{"compound": "LaNi2Rh5B2", "space_group": "Cmmm", "method": "DFT (PBEsol)", "modulus of elasticity in shear [GPa]": 68, "elastic modulus (E) [GPa]": 183}
{"compound": "ordered Rb0.5Li0.5Cl", "space_group": "P3_121", "method": "PBE0", "mean atomic volume [Å^3/atom]": 30}
{"compound": "Na3Cd4VS8", "space_group": "P-4", "method": "r²SCAN+rVV10", "density [g cm⁻³]": 3.41, "energy above the convex hull of competing phases [meV per atom]": 94, "E_coh [eV atom⁻¹]": 3.31}
{"compound": "Al2WO6", "space_group": "P4_2/mnm", "method": "HSE06 hybrid DFT", "magnetization M [μ_B/atom]": 0.0}
{"compound": "magnesium monoxide", "space_group": "P4/mmm", "system": "non-spin-polarized", "experimental value": "MgO (phase not stated): band gap = 7.8 eV (bulk value, approximate)", "method": "r²SCAN+rVV10", "theoretical band gap E_g [eV]": 2.2}
{"compound": "Zr2N", "space_group": "C2/c", "system": "non-spin-polarized", "method": "r2SCAN meta-GGA", "density [g cm⁻³]": 6.73, "E_coh [eV atom⁻¹]": 6.73, "electronic DOS g(E_F) [per eV per atom]": 0.646}
{"compound": "CaMg5Bi3", "space_group": "P-3m1", "method": "r2SCAN meta-GGA", "E_f [eV atom⁻¹]": -0.5}
{"compound": "Sc3MgSi", "space_group": "Cmce", "method": "r2SCAN meta-GGA", "remark": "the magnetic order is undecided", "magnetization M [μ_B/atom]": 0.0}
{"compound": "(213)-oriented FePt2Cu surface", "space_group": "I4/mmm", "method": "r2SCAN meta-GGA", "surface energy [J/m2]": 2.1}
{"compound": "GeSe2", "space_group": "C2/m", "system": "no spin", "experimental value": "GeSe2 (phase not stated): formation enthalpy = -93.2 kJ/mol (single crystal, 298.15 K, mean of two discrepant calorimetric methods, uncertainty 12 kJ/mol, fluorine combustion)", "method": "r²SCAN+rVV10", "E_f [eV atom⁻¹]": -0.3}
{"compound": "Cu2RuO5", "space_group": "P-1", "method": "r2SCAN meta-GGA", "density [g cm⁻³]": 6.13, "energy above the convex hull of competing phases [meV per atom]": 68, "E_coh [eV atom⁻¹]": 4.32}
{"compound": "CrReF7", "space_group": "P2_1", "method": "r²SCAN+U+rVV10", "E_f [eV atom⁻¹]": -2.5}